Relaxed structures from a DFT study of the reaction Si-O + H2S → Si-SH + H-O of one molecule with one Si-O bond in phosphosilicate glass with one P to eight Si (modelled as Si32P4O74)

They can include metastable forms, forms that only their symmetry keeps from distorting, and reference structures, such as a clean host or a free molecule. Many lattices were held, and may come from another functional. Learned potentials proposed many of the starting structures, and made any amorphous part.

A cell of the film after the reaction (2 H, 74 O, 4 P, 1 S and 32 Si atoms), relaxed in r2SCAN+rVV10:
113
Lattice="12.1253 0.0608 -0.2685 0.059 11.2453 0.1404 -0.2671 0.1407 11.6367" pbc="T T T"
O 10.882 3.584 -0.09
Si 5.734 1.152 0.04
O 4.589 2.306 0.041
Si 9.02 9.715 0.182
O 2.441 3.871 0.296
Si 6.475 7.882 0.298
O 5.047 8.64 0.272
O 7.607 9.011 0.482
O 7.108 1.796 0.635
Si 4.365 9.914 0.98
O 1.08 0.3 1.135
Si 3.56 3.012 1.081
O 5.387 11.161 1.15
O 11.18 6.833 1.391
O 6.538 6.854 1.511
O 9.529 10.429 1.524
O 2.947 1.848 2.016
Si 7.567 2.219 2.143
O 4.31 4.04 2.068
O 8.44 3.585 2.203
O 3.88 9.493 2.444
Si 1.644 1.017 2.479
O 8.473 1.098 2.83
O 1.812 6.699 2.804
P 10.562 6.967 2.814
O 9.465 5.877 2.879
O 0.526 2.036 3.021
O 6.215 2.488 3.024
Si 9.162 10.856 3.039
Si 6.193 6.638 3.055
O 10.12 8.293 3.198
Si 5.334 3.822 3.29
O 6.346 5.073 3.303
Si 9.284 4.315 3.358
O 4.703 7.175 3.448
O 10.752 3.695 3.478
O 8.006 9.983 3.735
O 1.14 4.46 3.836
O 11.704 6.416 3.769
Si 4.276 8.704 3.785
O 2.099 11.25 3.81
P 1.125 6.012 3.875
O 7.269 7.432 3.955
O 10.476 10.943 3.967
Si 0.12 3.177 4.058
O 5.598 9.373 4.477
Si 7.165 8.924 4.567
O 4.552 3.861 4.707
O 8.605 4.284 4.822
O 3.035 8.923 4.783
Si 2.048 10.185 5.03
O 0.538 9.632 5.134
O 1.609 6.43 5.325
Si 11.271 10.414 5.258
H 5.302 11.116 5.331
S 4.919 1.155 5.458
O 0.268 2.682 5.569
O 6.404 5.177 6.025
O 11.56 0.432 6.059
Si 4.914 4.603 6.107
O 7.604 8.845 6.112
Si 7.985 4.931 6.168
O 3.908 5.93 6.183
O 10.428 9.406 6.199
O 8.661 6.382 6.439
Si 11.729 1.949 6.532
P 2.393 5.75 6.521
O 2.491 10.855 6.452
O 2.01 4.364 6.748
O 10.324 2.638 6.915
Si 3.654 0.456 6.97
Si 8.037 7.69 7.159
O 4.809 3.716 7.433
O 8.217 3.965 7.446
H 3.981 3.265 7.66
O 2.109 6.759 7.665
Si 10.276 9.401 7.809
O 3.034 1.612 7.933
O 6.735 7.238 7.996
Si 9.431 3.171 8.144
O 4.619 10.803 8.109
O 0.46 1.926 8.16
O 9.114 8.336 8.175
O 7.225 0.173 8.266
O 9.88 10.869 8.356
O 11.645 8.905 8.492
Si 1.851 2.066 8.94
O 4.318 7.505 8.881
Si 8.646 0.369 9.034
O 8.965 1.953 9.089
O 10.262 4.25 9.056
Si 2.776 7.189 9.113
Si 5.899 10.915 9.081
Si 5.861 7.809 9.209
O 2.191 3.579 9.354
O 6.143 9.375 9.489
O 1.987 8.511 9.565
Si 0.487 8.863 10.042
O 5.578 0.678 10.185
O 2.572 6.004 10.185
O 1.742 1.259 10.338
O 0.196 4.94 10.411
Si 1.793 4.628 10.498
P 10.824 4.66 10.454
O 6.33 7.122 10.597
O 10.189 6.096 10.668
O 0.422 10.315 10.726
O 8.623 10.969 10.657
O 0.041 7.748 11.133
O 9.75 8.668 11.326
Si 10.733 7.415 11.467
Si 1.48 11.275 11.47
O 2.864 10.485 11.692
